DFT results

compound  case  method  remark  share of the valence band maximum on layer 6 from the bottom [%]  conduction band minimum relative to the vacuum above (at 0.53 of the way from Γ to K) [eV]  share of the conduction band minimum on layer 1 from the bottom [%]  share of the conduction band minimum on layer 2 from the bottom [%]  share of the conduction band minimum on layer 3 from the bottom [%]  share of the conduction band minimum on layer 4 from the bottom [%]
6-layer WS2 with AbA BcB CaC AbA CaC BcB stacking  sites labeled bottom to top, uppercase for anions and lowercase for cations  rev-vdW-DF2 with spin-orbit coupling  not checked against measurements  3  -4.366  29  35  20  8